First-principles data

At the HSE06 ΔSCF on r2SCAN geometries level, an aluminum–arsenic divacancy in aluminum arsenide (AlAs) (charge 0, atom: As with 4 Al at 2.41 to 2.51 Å, 4.0 Å from the defect) (remark: such values missed their lab check; one k-point can split like atoms by about 0.3 eV) shows a core-level As 3d binding-energy shift (relative to the perfect crystal) of 0.42 eV.

According to r2SCAN ΔSCF, a pair made of an arsenic antisite on the gallium site and arsenic-site sulfur in gallium arsenide (GaAs) (charge +1, atom: As with 3 As at 2.48 to 2.49 Å and 1 S at 3.05 Å, part of the defect) (remark: such values missed their lab check; one k-point can split like atoms by about 0.3 eV) has a core-level As 3d binding-energy shift (relative to the perfect crystal) of 1.15 eV, an initial-state part of the As 3d shift (relative to the perfect crystal) of 1.20 eV and a final-state (screening) part of the As 3d shift (relative to the perfect crystal) of -0.05 eV.